DFT results

[MACE-MPA-0 (machine-learned potential)] Ni3AgCu2Sn2 (space group R3m): lowest q = 0 optical phonon frequency ν_opt (minus sign if imaginary) = 55.79 cm^-1
[PET-OMat-S (machine-learned potential)] Hg3AuCa (space group I4mm, no. 107): G_H = 9.75 GPa, Young's modulus (Voigt–Reuss–Hill average) = 27.05 GPa, c11 = 45.45 GPa, c12 = 37.59 GPa, c13 = 33.53 GPa, c33 = 62.32 GPa